First-principles data

## Zn on Hf's site near the interface of amorphous HfO2 on amorphous InGa3Zn2O8, 0.9 Å into the amorphous HfO2 from interface 2, at a site bonded to 6 O
HSE06 results
remark: one site in one model; a metastable level; this method missed its lab check; includes rebonding
vertical defect level above the valence band edge of amorphous InGa₃Zn₂O₈, charge state -1 to -2: 2.82 eV
relaxation energy after the vertical transition from charge -1 to -2: 1.49 eV
vertical defect level above the valence band edge of amorphous InGa₃Zn₂O₈, charge state -2 to -1: 0.29 eV
relaxation energy after the vertical transition from charge -2 to -1: 1.04 eV
1D configuration coordinate offset ΔQ, charge states -1/-2: 6.5 amu^½ Å